HSE06 run on Sc2BiSe (space group R-3m) finished: average DOS within approximately ±0.4 eV of the Fermi level = 0.393 states/eV per atom